{"formula": "orthorhombic Tl2GeI4", "sg": "Pbam", "xc": "r²SCAN+rVV10", "volume [Å³ per atom]": 39.0}
{"formula": "HgBe3Te4", "sg": "I-42m", "xc": "DFT-r2SCAN", "formation enthalpy [eV atom⁻¹]": -0.36}
{"formula": "orthorhombic YNiSi2", "sg": "Cmcm", "case": "wavelength: 633, thickness: 10", "xc": "DFT-PBEsol", "minimum plasma frequency over polarization directions [eV]": 4.02, "reflectance at 633 nm [%]": 53, "plasmonic quality factor −ε1/ε2 at 633 nm": 0.00, "L* colour parameter": 76, "a*": 3, "b* component in CIE L*a*b* color space": 1}
{"formula": "tetragonal NaMgP", "sg": "P4/nmm", "xc": "DFT-r2SCAN", "ρ_calc [g/cm^3]": 2.03}
{"formula": "trigonal CdSb2Po2Br4", "sg": "P3m1", "xc": "r²SCAN with spin-orbit coupling", "r2SCAN spin splitting at the valence band maximum [meV]": 126, "r2SCAN-calculated Rashba SOC parameter α of the VB edge [eV Å]": 1.96, "fraction of the valence-band-edge spin texture along a single axis (r2SCAN) [%]": 50, "r²SCAN-calculated overall uniaxial share of spin polarisation at the valence band edge [%]": 50, "CB-edge spin splitting Δc from r2SCAN [meV]": 11}
{"formula": "alpha-CdUO4", "xc": "r²SCAN+U", "theoretical electronic band gap [eV]": 2.41}
{"formula": "monoclinic HfSe2S", "sg": "P21/m", "xc": "DFT-HSE06", "theoretical electronic band gap [eV]": 1.14}
{"formula": "KTi3Bi3Te", "sg": "R-3m", "xc": "DFT-r2SCAN", "volume [Å³ per atom]": 26.9}